r²SCAN predicts that tetragonal Ta₂Mo₃ (I4/mmm) has a cell volume per atom of 16 A^3/atom.
r²SCAN predicts that cubic Lu₂CrH₆ (Fm-3m) has a cell volume per atom of 9 A^3/atom.